Crystal, Space group, System, Method, Remark, Result, experiment
Sr4Hf2ZrSnO12, "P2/m, #10", -, DFT (PBEsol), -, density ρ 6.832 g cm⁻³; average nearest-neighbor distance 2.152 angstrom; cell length a 5.783 angstrom; b-axis lattice constant 5.758 angstrom; c lattice constant 8.097 angstrom; angle between the a and c axes of the conventional cell 90.06 deg, -
ZnHgSSe (11-20), "P3m1, #156", thickness t = 8.3 Å, Stillinger-Weber (force field), -, surface energy per unit area 0.79 J m⁻², -
clinopyroxene MgGeO3, C2/c, -, DFT (PBE), -, enthalpy of formation -2.13 eV/atom, MgGeO3 (phase not stated): formation enthalpy -1208.3 kJ/mol (298 K)
NaLaHfZrO6, "I-4, #82", -, DFT (PBEsol), doubtful: it includes the strain energy of another functional's geometry, mixing energy relative to NaLaHf2O6 and NaLaZr2O6 in the I-42m structure -0.037 meV/atom, -
InSb, -, "(110) film, about 9 Å thick, with As for the outermost Sb", HSE06@PBE, -, E_vac − E_CBM 3.88 eV, -
wurtzite aluminum nitride, "P63mc, #186", "point defect Sn_Al, 1 of 24 replaced", TPSS, doubtful: it includes the strain energy of another functional's geometry, substitutional energy 5.65 eV, -
B2 MgTl, Pm-3m, -, DFT (PBE), -, "near-Fermi-level density of states (DOS, window half-width ≈ 0.4 eV) 0.418 states/eV per atom", -
WTa2Al9, Fmmm, -, DFT (PBEsol), -, "near-Fermi-level density of states (DOS, window half-width ≈ 0.4 eV) 0.280 states/eV per atom", -
SnGeSiN4, "Pm, #6", "neutral point defect Si_Sn (site 1 of 2), supercell size: 28 atoms, reference: pure elements", PET-MAD-S 1.6+D3(BJ) (machine-learned potential), -, formation energy E_f -4.25 eV, -
WPdSi, "P-62m, #189", -, DFT-LDA, -, enthalpy of formation -0.25 eV/atom, -
Mg3SbAsP4, P-43m, -, PET-MAD-S 1.6 (machine-learned potential), doubtful: the cell and its end members may not have kept one structure, mixing energy relative to Mg3Sb2P4 and Mg3As2P4 in the P-43m structure -23.02 meV/atom, -
rutile germanium dioxide (001), -, thickness t = 7.3 Å, DFT (PBEsol), doubtful: it includes the strain energy of another functional's geometry, surface energy per unit area 2.37 J m⁻², -
BeZnO2, "I-42d, #122", -, HSE06@PBE, -, calculated Eg^dir 4.646 eV, -
TiRuSi, Pnma, "Al substituting for Si, 12.5% Al", DFT (PBE), "doubtful: the average over energy may be far from the value at the Fermi level itself, and can even change the other way", "near-Fermi-level density of states (DOS, window half-width ≈ 0.4 eV) 0.600 states/eV per atom", -
barium hexafluorostannate (11-20), "R-3, #148", thickness t = 11.4 Å, DFT (PBE), -, calculated Eg^dir 5.052 eV, -
rutile magnesium fluoride, "P42/mnm, #136", "point defect Sb_Mg, (001)-oriented, in-plane biaxial strain of -2.4%, 1 of 8 sites doped", DFT (PBEsol), -, net spin magnetic moment per cell 1 μ_B; maximum spin magnetic moment on a single atom 0.346 μ_B, -